Calculations on a neutral vacant Y site (Va_Y) (16-fold site) in Y3Fe8Ni (R-3m, No. 166) (cell size N_atoms = 36) with HISS yield a largest atomic spin magnetic moment of 3.037 Bohr magnetons.
With PET-OMat-S+D3(BJ) (machine-learned potential), we obtain for Rb2LiIrH6 (P-3m1, No. 164) a volume of 15 Å3/atom.
With MACE-MPA-0 (machine-learned potential), we obtain for Ti4Cu5Ag7 (P-43m, No. 215) a frequency of the highest optical mode at Γ in the computed cell of 210.3 cm^-1.
With WC, we obtain for a neutral Bi vacancy (12-fold site) in La7Bi3N2 (I4/mmm) (24-atom cell, from the pure elements) (remark: doubtful: it includes the strain energy of another functional's geometry) a formation enthalpy of 4.2 eV.
Calculations on UIrSi3 (I4mm, No. 107) with PET-OMat-S (machine-learned potential) yield a volume of 17 Å3/atom.
Calculations on the (100) face of SrNi2Si (Pmmn, No. 59) (6.0 Å thick) with HSE06 yield a work function of 3.2 eV.
Calculations on a neutral vacant Sn site (Va_Sn) in Sr5Ga2Sn (Fmmm, No. 69) (32-atom cell, chemical potentials of the pure elements) with HSE06 (remark: doubtful: it includes the strain energy of another functional's geometry) yield a formation enthalpy of 2.4 eV.
Calculations on honeycomb lithium iridate with r2SCAN yield a volume of 9 Å3/atom.
Calculations on CoRuNiGa3 (I4/mmm) with r2SCAN (remark: doubtful: it includes the strain energy of another functional's geometry) yield a mixing enthalpy with respect to P4/mmm Co2NiGa3 and P4/mmm Ru2NiGa3 of -8.265 meV/atom.
Calculations on the (110) face of ordered Ta2W0.5Mo0.5 (P4/mmm, No. 123) (6.8 Å thick) with PBEsol yield a work function of 4.8 eV.
Calculations on the (100) face of Cd2HgS2Te (I-4m2, No. 119) (4.3 Å thick) with sX-LDA yield a valence band maximum below the vacuum level of 5.9 eV.
Calculations on Y8CoAgAu (Cm, No. 8) with PET-OMat-S (machine-learned potential) yield a volume of 27 Å3/atom.
With PBEsol, we obtain for LiEuO2 (Pnma, No. 62) a mean density of states in a window of roughly ±0.4 eV centred on EF of 1.211 states/eV per atom, a spin polarisation of the electronic states near the Fermi level of 100 % and a largest atomic spin magnetic moment of 6.036 Bohr magnetons.
With HSE06, we obtain for a (100)-oriented film of Ta4Ga2C (slab thickness of about 7 Å, indexed in the ordered cell, Ta atoms nearest the surface replaced with Zr) a work function of 4.0 eV.
With HSE06, we obtain for In substituting for Hg in wurtzite-stannite Cu2HgGeS4 (Pmn21) (1 in 4) a theoretical widest DOS gap near the Fermi level EF of 0.990 eV and a theoretical energy separation between the highest filled and lowest empty states of 0.000 eV. Measurements on undoped Cu2HgGeS4 (high-temperature orthorhombic, Pmn21) find a band gap of 1.6 eV.
Calculations on the (111) surface of Ca6Sn2O (Fm-3m) (22.5 Å film) with TASK yield a theoretical bandgap energy of 0.0 eV.